crystal, space group, case, functional, result
intermetallic Fe5Co6In, "Immm, No. 71", -0.8% biaxial strain in the (001) plane, r²SCAN, magnetic moment per atom 2.08 μB/atom
C5H5Cl3Zr, "P2_1/m, No. 11", at 1.5 GPa, r2SCAN+D3(BJ), electron effective mass 1.77 m0
lanthanum chromium cobalt phosphide (La2CrCo3P4), "P-4m2, No. 115", -, MACE-MPA-0 (machine-learned potential), min. optical phonon freq. at Γ (imag. as negative) 87.51 cm^-1
titanium tin platinum telluride (TiSnPtTe6), "Cm, No. 8", -, r2SCAN+rVV10, shortest center-to-vertex distance in the Sn coordination polyhedron 2.892 Å; d_max from Sn to its first coordination shell 2.960 Å